{"compound": "L12 Pt3Sn", "space_group": "Pm-3m", "method": "r²SCAN", "plasma frequency [eV]": 2.36, "Fermi velocity v_F (rms) [×10⁵ m/s]": 3.37, "interconnect figure of merit ρλ [×10⁻¹⁶ Ω m²]": 31.9}